r²SCAN+rVV10 with HSE06 band edges run on monoclinic C4H2Cl2N4O2 (space group C2/c), C vacancy defect, site 8f at 0.11 0.43 0.12 finished: ZPL position for electron capture by a center of charge +1 = 2.74 eV, lattice relaxation energy for electron capture by the +1 charge state = 0.54 eV, average vibrational quantum for electron capture by a centre of charge +1 = 148 meV, classical barrier for nonradiative electron capture in the +1 charge state = 2.25 eV, PL peak position for radiative electron capture by the +1 charge state = 2.20 eV, luminescence band width at 300 K for capture of an electron by the defect with charge +1 = 0.67 eV
r²SCAN+U run on Gd2NiO4 (space group I4/mmm), (101) surface, ending in NiO over O and, on the other side, ending in O over Gd finished: average of the principal surface stresses (mean of both faces, tension positive) = 0.2 N/m
DFT (r2SCAN) run on ScxHf1−xAl3 (x = 0.5) (space group Pm-3m), random-alloy phase finished: mean separation between nearest-neighbor scandium and aluminum atoms = 2.88 Å, mean separation between nearest-neighbor hafnium and aluminum atoms = 2.88 Å
r²SCAN with HSE06 band edges run on clinopyroxene ZnSiO3 (space group C2/c), Li on Zn's site, site 4e at 0 0.77 0.25 (remark: further charges may be stable) finished: ZPL position for electron capture by a center of charge 0 = 4.00 eV, lattice relaxation energy for electron capture by the 0 charge state = 1.46 eV, average vibrational quantum for electron capture by a centre of charge 0 = 74 meV, lower bound on the Huang–Rhys factor S for electron capture in charge state 0 = 19.7, classical barrier for nonradiative electron capture in the 0 charge state = 1.09 eV, PL peak position for radiative electron capture by the 0 charge state = 2.53 eV